DFT results

Crystal; Symmetry; Functional; Mean bond length between the Hf site and its 15 nearest neighbours [Å]
HfIr₂NiSi₄; Pm; DFT-PBE; 2.982